Calculated properties

crystal	symmetry	system	functional	result
Ag₂Ti₄SiC₂	P6₃/mmc, no. 194	-	r2SCAN	shear modulus 83 GPa; E-modulus 208 GPa
In₂AgZrTh₄	I4/mcm, no. 140	(110)-oriented surface	r2SCAN	specific surface energy 1.10 J/m2
SrGe(BO3)2	R-3	-	r²SCAN+rVV10	crystallographic density Dx 4.31 g/cm3; energy relative to competing phases 14 meV atom⁻¹; atomization energy per atom 6.21 eV atom⁻¹
Nb₃Si₂S₆F₆	Cm, no. 8	scheme: MBD-FI, parts: layers	HSE06+TS	HSE06+TS exfoliation energy 11.6 meV Å⁻²